With PBEsol+DMFT, we obtain for CaRh2S6 [P-31m] a calculated band gap of 0.00 eV.
With r²SCAN, we obtain for Ni2SnBi [P3m1] a volume of 18.1 Å³/atom.
With r²SCAN, we obtain for PbInAlF₆ [P312, #149] a density of 4.861 g/cm³, a mean distance to the nearest neighbour of 1.996 Å, a lattice constant a of 5.915 Å, a lattice constant c of 5.221 Å and a mean distance from the Pb site to its 6 nearest neighbours of 2.453 Å.
Calculations on HfMnCoRh [F4̄3m, #216] with GGA-PBEsol yield a volume of 14.4 Å³/atom.
Calculations on Cr2B3 [Cmcm] with r²SCAN yield a density of states within about 0.2 eV of the Fermi level of 0.572 states/eV per atom, a shear modulus (Hill average) of 217.8 GPa, a Young's modulus (Hill average) of 530.1 GPa, a Poisson's ratio (Hill average) of 0.217, a longitudinal speed of sound in a polycrystal of 10.13 km/s and a transverse speed of sound in a polycrystal of 6.090 km/s.
Calculations on Hf₂MnNi₃ [R3̄m, #166] with r²SCAN yield a calculated band gap of 0.00 eV.
Calculations on SnGeIn₂O₅ [P3m1, #156] with HSE yield an onset of strong absorption (10 per μm) of 1.621 eV, a reflectance at 589 nm of 25.02 %, a refractive index at 589 nm of 2.768, an extinction coefficient at 589 nm of 0.753, a refractive index at 193 nm of 1.964 and an extinction coefficient at 193 nm of 1.600.
With HSE, we obtain for Zr [Fm-3m] a density of states within about 0.4 eV of the Fermi level of 1.187 states/eV per atom.
With r²SCAN, we obtain for NaCaAs [F4̄3m, #216] (in the NaCaP lattice) an onset of strong absorption (10 per μm) of 2.508 eV, a reflectance at 589 nm of 24.04 %, a refractive index at 589 nm of 2.924, an extinction coefficient at 589 nm of 0.006, a refractive index at 193 nm of 1.050 and an extinction coefficient at 193 nm of 1.822.
With optB88-vdW, we obtain for CsLuCdS3 [Cmcm] a mean electron effective mass of 0.30 m_e.
With GGA-PBEsol, we obtain for MoIrSi [P6̄2m, #189] a volume of 14.1 Å³/atom.
With r²SCAN, we obtain for TiV₂Mo [Immm, #71] a bulk modulus of 181 GPa.